Compound; Space group; System; Method; Remark; Result
Sr4AsSe2I; P2/m; -; DFT-HSE06; -; ω_max(Γ) of the simulation cell 167.2 cm-1
HfMoGe; Pnma, orthorhombic; -; DFT (LDA); -; density of states within about 0.4 eV of the Fermi energy 0.474 states/eV per atom
LuSc3In4; I4/mmm, tetragonal; -; DFT-PBEsol; -; average volume per atom 22.2 Å3/atom
KCuO; Cmcm, orthorhombic; -; HSE12s; -; calculated band-gap energy 2.75 eV
VIrSn; F-43m, cubic; -; DFT-PBEsol; -; "lowest ω_opt(Γ) (< 0 if imaginary) 196.7 cm-1; signed birefringence (nε − nω) 0.000"
LaHfNbO6; P-31c, trigonal; -; DFT-PBEsol; -; "hole effective mass mh* harmonically averaged over directions 1.835 mₑ; Voigt–Reuss–Hill shear modulus 55.07 GPa; isotropic Young's modulus in the Voigt–Reuss–Hill (VRH) scheme 146.1 GPa; elastic tensor component C11 271.9 GPa; elastic tensor component C12 140.0 GPa"
NaHgBiF6; P3, trigonal; -; DFT-HSE06; -; calculated lowest direct bandgap 5.343 eV
Zr2TiHfO8; Imm2; -; DFT-PBEsol; without LO-TO splitting; highest-frequency Γ mode without LO–TO splitting 787 cm-1
NaCu2Ag3Cl6; C2, monoclinic; -; DFT-r2SCAN; doubtful; "average electronic part of the relative permittivity 3.713; directionally averaged long-wavelength refractive index 1.927"
HfSnO4; P2/c, monoclinic; -; PET-OMAD-S (machine-learned potential); without LO-TO splitting; highest-frequency Γ mode without LO–TO splitting 752 cm-1
W2IrNi; P4/mmm; on the lattice of W2IrRh; DFT (LDA); -; "density of states within about 0.2 eV of the Fermi energy 0.851 states/eV per atom; average electron speed at the Fermi level 3.999 10⁵ m/s"
RuGaGe; F-43m, cubic; -; DFT (LDA); -; calculated band-gap energy 0.00 eV
AlNbO4; I4_1md, tetragonal; -; HSE12s; -; "elastic tensor component C13 166.2 GPa; elastic tensor component C33 513.9 GPa; elastic tensor component C44 134.0 GPa; Poisson's ratio (Voigt–Reuss–Hill average) 0.273; longitudinal acoustic velocity (polycrystalline average) 9.092 km/s; vt (polycrystal) 5.080 km/s"
ZrZnAg2; I-4m2; -; DFT (LDA); -; "density of states within about 0.2 eV of the Fermi energy 0.408 states/eV per atom; average electron speed at the Fermi level 4.629 10⁵ m/s"
Ca2SCl2; R-3m, rhombohedral; -; rev-vdW-DF2; -; "elastic tensor component C13 10.82 GPa; elastic tensor component C33 25.92 GPa; elastic tensor component C44 7.49 GPa; Poisson's ratio (Voigt–Reuss–Hill average) 0.258"
RuPtCuAl3; Amm2; -; PBEsol+DMFT; -; calculated band-gap energy 0.00 eV
chalcopyrite CuGaTe2; -; -3% uniaxial strain along [110]; r²SCAN+SOC; -; "strain energy 6.106 meV per atom; axial stress under uniaxial loading (tensile positive) -2.412 GPa"
Al8CuIr3; P422, tetragonal; -; DFT-PBEsol; -; formation energy per atom -0.50 eV per atom
Hf2VIrO8; Cmm2, orthorhombic; on the lattice of Hf2NbIrO8; PBEsol+DMFT; -; "maximum dynamically screened moment of a d shell in the paramagnetic state 0.122 Bohr magnetons; largest instantaneous d-shell magnetic moment 1.538 Bohr magnetons"
MgZn5S4Se2; P3m1, trigonal; -1% biaxial strain in the (0001) plane; DFT-r2SCAN; -; "a-axis length 3.859 Å; unit-cell parameter c 19.36 Å; crystallographic density Dx 4.239 g/cm^3; mean nearest-neighbour distance 2.362 Å; shortest center-to-vertex distance in the Se coordination polyhedron 2.409 Å; longest Se bond length in the first coordination shell 2.474 Å"
Mg2NCl; R-3m, rhombohedral; -; DFT-PBEsol; -; average volume per atom 13.9 Å3/atom
HgZn4STe4; I-4; -; DFT-HSE06; without LO-TO splitting; highest-frequency Γ mode without LO–TO splitting 274 cm-1
Bi2Sc2STe5; R3m; -; rVV10; -; lowest ω_opt(Γ) (< 0 if imaginary) 17.96 cm-1
Hf6CNO; P312, trigonal; -; DFT-r2SCAN; -; lowest ω_opt(Γ) (< 0 if imaginary) 95.12 cm-1